At the r²SCAN ΔSCF on r²SCAN+rVV10 geometries level, a surface Rh atom (bonded to 9 Rh, and to Br of the adsorbate; 0.1 Å above the adsorbate-free surface's top heavy atom) beside intact adsorbed HBr on adsorbate-free Rh(111) (surface coverage 1.01 nm⁻²) (remark: at best metastable, as a reacted form is lower) shows an E_B(Rh 3d5/2) (E_F = 0, calibrated to one experimental line) of 306.94 eV, a Rh 3d5/2 CLS relative to the substrate component of -0.28 eV, an initial-state contribution to the Rh 3d5/2 core-level shift relative to the substrate peak of -0.38 eV and a relaxation contribution to the Rh 3d5/2 chemical shift with respect to the substrate peak of 0.10 eV.